Simulation summary

PtBi2Se in R-3m, (11-20) surface, 5.9 Å film; HSE06 hybrid DFT; calculated electronic band gap: 0.0 eV
Rb2Cd2OSe2 in C2/m, P_Se center, 1 in 8; r2SCAN meta-GGA; substitutional energy: 2.6 eV
Ca3Ir2Si4 in C2/m, neutral Ir_Ca center (15-fold site), 27-atom cell, from the pure elements; r2SCAN+SOC (remark: doubtful: it includes the strain energy of another functional's geometry); defect formation energy: 2.3 eV
Hf5AlPb2 in I4/mcm, (101) slab, 12.3 Å film; r2SCAN meta-GGA; vacuum work function: 3.7 eV
GdCu2Ge2 in I4/mmm, (100) slab, 8.1 Å film; HSE06 hybrid DFT; DOS within ~0.2 eV of E_F: 0.374 states/eV per atom; spin polarization near the Fermi level: 26.26 %; highest spin magnetic moment among all atomic sites: 7.255 μ_B
Ba2LaTaO6 in R-3, neutral La-on-Ba antisite, 30-atom cell, from the pure elements; DFT (PBEsol); defect formation energy: 0.7 eV
ScHf2Zr4Ti in P4/mmm, Mg_Ti center, 1 in 4; MACE-MPA-0 (machine-learned potential); substitutional energy: -0.2 eV
Na2AgSbBr6 in R3, neutral V_Br center (site 1 of 2), 40-atom cell; HSE06 hybrid DFT; calculated largest energy gap near the Fermi level: 1.581 eV; calculated occupied-unoccupied gap: 1.581 eV; total spin moment per cell: 1 μ_B; highest spin magnetic moment among all atomic sites: 0.444 μ_B
Ta6VC7 in R-3m; DFT (PBEsol); DOS within ~0.4 eV of E_F: 0.350 states/eV per atom
Y3Ni2Ag3 in P-62m; WC; calculated electronic band gap: 0.0 eV
BaNiSnGe2 in I4mm, (100) surface, 6.9 Å film; BEEF-vdW; DOS within ~0.2 eV of E_F: 0.639 states/eV per atom
W2RuNi, slab model of the (100) surface, about 8 Å thick ({110} on the underlying tetragonal axes), with Rh for the outermost Ni; DFT (PBEsol); DOS within ~0.2 eV of E_F: 0.991 states/eV per atom